ZrS₂ (zirconium(IV) sulfide) (P6₃/mmc); PBE+D3(BJ) (remark: doubtful); density of states within about 0.2 eV of the Fermi energy: 0.180 states/eV per atom
NbWSe4 (P-6m2), neutral Cu interstitial, under -2.4% of biaxial strain in the (0001) plane, 24-atom cell, from the pure elements; r2SCAN+rVV10; formation energy: 0.26 eV
Cd5SSe2Te2 (Cm); GLLB-SC; me*: 0.09 m_0
Pd6Si2Ge (P-6); PBE; density of states within about 0.4 eV of the Fermi energy: 0.228 states/eV per atom; formation energy referenced to the P31m phases of Pd₂Si and Pd₂Ge: -14.69 meV per atom